{"compound": "zinc blende AlN with B on 16.7% of the cation sites and Lu on 16.7% of the cation sites", "system": "stress-free, one quasi-random Al32B8Lu8N48 cell", "method": "GGA-PBEsol", "remark": "not checked against measurements", "lattice constant a [Å]": 4.396}
{"compound": "zinc blende ZnO with Se on 8.33% of the anion sites", "system": "stress-free, Zn48O44Se4 cell", "method": "r²SCAN", "remark": "not checked against measurements", "lattice constant a [Å]": 4.637}